At the HSE06 level, Ti15In6Bi2As in Fmmm shows a density of states N(E) averaged over approximately E_F ± 0.4 eV of 0.523 states/eV per atom. According to PBEsol, SnCs2Cl2At2 in I4/mmm, No. 139 has a bulk modulus B of 15 GPa. According to HSE06, Va_{O}^0 in a sheet of VOF3 (vanadium oxytrifluoride) (40-atom cell) (remark: doubtful) has an ionization potential of 8.11 eV. At the LDA level, V_{S}^0 (site 3 of 3) in Pt2S3 (platinum sesquisulfide) in R-3m, No. 166 (40-atom cell) (remark: doubtful: the average over energy may be far from the value at the Fermi level itself, and can even change the other way) shows a density of states N(E) averaged over approximately E_F ± 0.4 eV of 0.229 states/eV per atom. At the HSE06 level, Ta_{Zn}^0 in ZnMoTa2 in P4/mmm, No. 123 (32-atom cell) shows a density of states N(E) averaged over approximately E_F ± 0.4 eV of 0.414 states/eV per atom. According to r2SCAN+rVV10, the (100) surface of TaCo4Al3 in I4/mmm (6.1 Å film) has a theoretical bandgap of 0.00 eV. At the r2SCAN level, Sn3SiSeO7 in C2 shows an enthalpy of formation of -1.55 eV/atom. According to r2SCAN, Cu2AgMg3 (110) in P4/mmm, No. 123 (4.4 Å film) has a mean nearest-neighbour distance of 2.659 angstrom, a height difference between the highest and lowest nuclei in the film of 3.216 angstrom and a smallest interatomic separation of 2.590 angstrom. At the r2SCAN level, NbTi2Sb (110) in P4/mmm, No. 123 (4.9 Å film) shows a specific surface energy of 1.36 J/m². At the vdW-DF-cx level, NiGeO3 (0001) in R-3, No. 148 (18.2 Å film) shows a magnetization M of 0.40 μB per atom. According to PBEsol, B2 ZnEr (110) (9.9 Å film) (remark: doubtful: the run may have ended in a false, metastable or unconverged electronic or spin state) has a density of states N(E) averaged over approximately E_F ± 0.2 eV of 3.645 states/eV per atom. According to PBEsol, V_{Mg}^0 (site 2 of 3) in Ni3Mg5O8 in R-3m, No. 166 (32-atom cell, from the pure elements) (remark: doubtful: two programs disagree under PBEsol) has a formation energy of 6.11 eV. According to r2SCAN, W5Ta in C2/m, No. 12 has an a of 10.09 angstrom, a lattice constant b of 3.186 angstrom, a cell parameter along the c axis of 6.374 angstrom, a density of 18.81 g/cm3, a mean nearest-neighbour distance of 2.743 angstrom and a conventional-cell β of 108.5 degrees. According to SG4, V_{Cd}^0 (site 1 of 5) in ZnCd5S3Se3 in Pm, No. 6 (24-atom cell, from the pure elements) has a formation energy of 3.48 eV. At the MS-B86bl level, Cd_{Mg} (site 1 of 2) in NiSc5Mg4 in P4/mmm, No. 123 (12.5% Cd) shows a density of states N(E) averaged over approximately E_F ± 0.4 eV of 0.870 states/eV per atom. According to PBEsol, BiTl5Se4 (100) in C2/m, No. 12 (8.4 Å film) has an electron affinity χ of 3.91 eV.